When CaVO2H (No. 123) is calculated with AM05 (remark: not the ground state; doubtful), the DOS near EF (about ±0.2 eV) is 0.401 states/eV per atom. We ran DFT (PBEsol) on BaLaZr2O6 (No. 123) and found that its c33 is 332.1 GPa, its c44 is 31.70 GPa, its Hill-averaged Poisson ratio is 0.356, its polycrystalline longitudinal sound velocity is 6.086 km/s, its shear sound speed (polycrystalline) is 2.880 km/s and its ΘD (elastic) is 397.4 K. When YTi2Ge2 (I4/mmm) is calculated with DFT (r2SCAN), the V/N is 19.2 Å³ per atom. We ran DFT (PBEsol) on Si2MoVN4 (No. 156) and found that its V/N is 10.2 Å³ per atom. When Mg2SSe (No. 122) is calculated with DFT (LDA), the theoretical minimum direct band gap is 2.878 eV. When MoNi3 (P63/mmc) is calculated with DFT (PBEsol), the B0 is 255 GPa. We ran r²SCAN+D3(BJ)-ATM on FrLuSe2 (No. 166) and found that its V/N is 31.6 Å³ per atom. We ran hybrid DFT (HSE06) on ZnInGa3 (No. 8) and found that its B0 is 52 GPa. We ran MACE-MPA-0 (machine-learned potential) on Hf3W3Ge2Si (No. 189) and found that its c44 is 97.76 GPa, its Hill-averaged Poisson ratio is 0.305, its polycrystalline longitudinal sound velocity is 4.840 km/s, its shear sound speed (polycrystalline) is 2.563 km/s and its ΘD (elastic) is 333.5 K. When NH4Cl (P-43m) is calculated with DFT (PBEsol), the average high-frequency dielectric constant is 2.954, the isotropically averaged refractive index n(λ → ∞) is 1.719 and the birefringence (ne − no) is 0.000. Experiment gives NH4Cl (CsCl type, Pm-3m) an electronic permittivity of 2.62. Experiment gives NH4Cl (cubic, Pm-3m) a refractive index of 1.6426 (single crystal, at 589.3 nm, 298 K). We ran DFT (PBEsol) on HfTaMo4 (No. 65) (on the lattice of TiTaMo4) and found that its electron-phonon interaction constant lambda is 0.227 and its conduction-electron mean free path at 300 K is 17.83 nm. We ran PBEsol+SOC on LaAuSO2 (No. 4) (-3.6% biaxial strain in the (001) plane) and found that its theoretical minimum direct band gap is 1.378 eV. We ran DFT (PBEsol) on MnIn (No. 191) (+2% uniaxial strain along [11-20], other dimensions held) and found that its DOS near EF (about ±0.2 eV) is 1.057 states/eV per atom, its spin polarization around the Fermi energy is -57.35 %, its maximum local spin moment is 2.959 μB, its E_strained − E_unstrained is 3.008 meV atom⁻¹ and its tension-positive uniaxial stress is 2.454 GPa. We ran DFT (PBEsol) on Y2ScInO (P4/mmm) and found that its wavenumber of the lowest-lying optical phonon at the Brillouin zone centre (negative if imaginary) is 110.8 cm-1. We ran hybrid DFT (HSE06) on kotulskite (palladium monotelluride) (No. 194) (-0.5% biaxial strain in the (0001) plane) and found that its wavenumber of the lowest-lying optical phonon at the Brillouin zone centre (negative if imaginary) is 81.44 cm-1. When MgZr2Al (P4/mmm) is calculated with rVV10 (remark: without LO-TO splitting), the highest-frequency Γ mode without LO–TO splitting is 296 cm-1.